Simulation summary

lone Ru adatom on two epitaxial Rh monolayers strained to the in-plane lattice of the underlying Cu(111) by transition-state theory on RPBE (remark: not checked against measurements; the adatom is metastable, as it's lower once it enters or rearranges the surface; the adatom is partly embedded, or the surface buckles under it; probably depends on the cell's size; functionals disagree on its spin; the added element's arrangement is assumed; the prefactor is assumed, and may be tenfold off) -> single-path hopping rate in the most favourable direction at 25 °C 7.9e+10 s⁻¹, single-path hopping rate in the most favourable direction at 100 °C 2.4e+11 s⁻¹
adsorbed Co monomer on Ir(111) stretched biaxially by 3% by transition-state theory on RPBE with r²SCAN+rVV10's prefactor (remark: not checked against measurements) -> single-path hopping rate in the most favourable direction at 25 °C 1.6e+07 s⁻¹, single-path hopping rate in the most favourable direction at 100 °C 1.8e+08 s⁻¹, single-path hopping rate in the most favourable direction at 250 °C 3e+09 s⁻¹, single-path hopping rate in the most favourable direction at 400 °C 1.4e+10 s⁻¹
a single O adatom on Pt(100) by transition-state theory on PBEsol with r²SCAN+rVV10's prefactor (remark: the same calculation in r2SCAN+rVV10 missed its lab check on barriers) -> single-path hopping rate in the most favourable direction at 25 °C 1.1e+08 s⁻¹, single-path hopping rate in the most favourable direction at 100 °C 9.7e+08 s⁻¹, single-path hopping rate in the most favourable direction at 250 °C 1.2e+10 s⁻¹, single-path hopping rate in the most favourable direction at 400 °C 4.7e+10 s⁻¹
single titanium atom on the (110) face of rhodium by transition-state theory on PBEsol (remark: the same calculation in r2SCAN+rVV10 missed its lab check on barriers; the adatom is metastable, as it's lower once it enters or rearranges the surface) -> single-path hopping rate in the most favourable direction at 25 °C 5.6e+10 s⁻¹
single Si atom adsorbed on monolayer WSe$_2$ by transition-state theory on HSE06//r²SCAN+rVV10 with r²SCAN+rVV10's prefactor (remark: the same calculation in r2SCAN+rVV10 missed its lab check on barriers; assumes that the spin changes freely along the path) -> single-path hopping rate in the most favourable direction at 25 °C 200000 s⁻¹, single-path hopping rate in the most favourable direction at 100 °C 4.3e+06 s⁻¹, single-path hopping rate in the most favourable direction at 250 °C 1.4e+08 s⁻¹, single-path hopping rate in the most favourable direction at 400 °C 9.5e+08 s⁻¹
single palladium atom on the (10-10) face of ruthenium by transition-state theory on PBEsol (remark: the same calculation in r2SCAN+rVV10 missed its lab check on barriers) -> single-path hopping rate in the most favourable direction at 25 °C 1.2e+07 s⁻¹, single-path hopping rate in the most favourable direction at 100 °C 1.6e+08 s⁻¹, single-path hopping rate in the most favourable direction at 250 °C 3.2e+09 s⁻¹, single-path hopping rate in the most favourable direction at 400 °C 1.7e+10 s⁻¹
single vanadium atom on the (111) face of gold by transition-state theory on r²SCAN+rVV10 (remark: this method missed its lab check on barriers; only a scale, as the barrier is under 3 kT) -> single-path hopping rate in the most favourable direction at 25 °C 7.8e+11 s⁻¹, single-path hopping rate in the most favourable direction at 100 °C 9.9e+11 s⁻¹, single-path hopping rate in the most favourable direction at 250 °C 1.3e+12 s⁻¹, single-path hopping rate in the most favourable direction at 400 °C 1.5e+12 s⁻¹